DFT results

DFT (LDA) predicts that a neutral C interstitial in Nb2AlC MAX phase (P63/mmc) (32-atom cell, from the pure elements) (remark: doubtful: it includes the strain energy of another functional's geometry) has a formation energy of 0.71 eV. DFT-PBEsol gives V_S^{0} (site 6 of 6) in CdZn2S3 (P3m1, #156) (36-atom host supercell, chemical potentials taken from the elemental phases) (remark: doubtful: it includes the strain energy of another functional's geometry) a formation energy of 3.47 eV. DFT-r2SCAN predicts that V_Zr^{0} in ZrSi2 (Fddd, #70) (Si-rich limit, 36-atom supercell) has a formation energy of 3.18 eV. PBE+D3(BJ) gives V_O^{0} (site 1 of 6) in ordered Ga0.5Al1.5O3 (Cm, #8) (30-atom host supercell, chemical potentials taken from the elemental phases) (remark: doubtful: it includes the strain energy of another functional's geometry) a formation energy of 6.57 eV. DFT-PBEsol predicts that a neutral Sb-on-Co antisite in CoSb3 (Im-3) (32-atom cell, Sb-rich) (remark: doubtful: it includes the strain energy of another functional's geometry) has a formation energy of 3.04 eV. DFT-PBEsol predicts that V_La^{0} (5-fold site) in La5Sb3 (P63/mcm, #193) (La-rich limit, 32-atom supercell) has a formation energy of 2.46 eV. DFT-r2SCAN gives V_Se^{0} in a sheet of Hf3SnSe2S6 (36-atom host supercell, chemical potentials taken from the elemental phases) a formation energy of 1.44 eV. SevenNet-0+D3(BJ) (machine-learned potential) gives Cu_i^{0} in Ba2Ta2O7 (Imma, #74) (44-atom host supercell, chemical potentials taken from the elemental phases) a formation energy of 3.34 eV. DFT-PBE predicts that Al_Cd^{0} in defect chalcopyrite CdAl2Te4 (35-atom host supercell, chemical potentials taken from the elemental phases) (remark: doubtful) has a formation energy of 1.02 eV. DFT-PBEsol gives V_As^{0} in SrAg4AsSb (R3m, #160) (28-atom host supercell, chemical potentials taken from the elemental phases) a formation energy of 1.38 eV. DFT-PBEsol predicts that V_Ge^{0} in B20 RhGe (P213, #198) (Rh-rich limit, 32-atom supercell) has a formation energy of 0.80 eV. PBE+D3(BJ) predicts that Hf_Zr^{0} in Hf2ZrSe6 (P-3m1, #164) (36-atom host supercell, chemical potentials taken from the elemental phases) has a formation energy of 0.02 eV. DFT-PBEsol predicts that S_Cu^{0} in CuCrS2 (R3m, #160) (+3% biaxial (0001) strain, 28-atom supercell, elemental reference states) has a formation energy of 1.29 eV. rev-vdW-DF2 predicts that V_Zr^{0} in OsZr (Pm-3m, #221) (Zr-rich limit, 32-atom supercell) (remark: doubtful: it includes the strain energy of another functional's geometry) has a formation energy of 4.70 eV. DFT-PBE gives V_Mo^{0} in Cr3Si-type Mo3Al (Al-rich limit, 32-atom supercell) a formation energy of 3.08 eV. MACE-MPA-0 (machine-learned potential) gives V_Sc^{0} in ScNbO4 (Pmc21, #26) (24-atom host supercell, chemical potentials taken from the elemental phases) a formation energy of 12.65 eV.